{"compound": "alpha-cristobalite SiO2 (101) surface carrying 4.9 × 10¹⁴ single silanols/cm²", "system": "band of the O-H stretch of weakly hydrogen-bonded OH bonded to Si (the higher in wavenumber of 2 such; 2 modes per cell) at the reacting site before the step O-SiMe3* + MoO2Cl2 → O-MoO2Cl* + SiMe3Cl (earlier: SiMe3(NMe2) binds at O-H and loses NMe2 as HNMe2), A_cell = 1.6 nm²", "method": "r2SCAN+rVV10", "remark": "such values missed their lab check in r2SCAN+rVV10; rough for a hydrogen-bonded group", "band position with Morse anharmonic correction [cm^-1]": 3556}
{"compound": "β-Si3N4(0001) with 6.0 NH2 and 6.0 NH per nm²", "system": "band of the symmetric N-H stretch of weakly hydrogen-bonded NH2 bonded to Si (one mode per cell) at the reacting site after the step N-H* + N-Hf(NH2)3* → (N)2Hf(NH2)2* + NH3 (earlier: HfCl4 binds at N-H and loses Cl as HCl, then NH3 replaces the grafted group's Cl with NH2, releasing HCl (three times)), 1.5 nm² cell", "method": "r2SCAN+rVV10", "remark": "such values missed their lab check in r2SCAN+rVV10; the product may have lower forms; rough for a hydrogen-bonded group", "band position with Morse anharmonic correction [cm^-1]": 3353}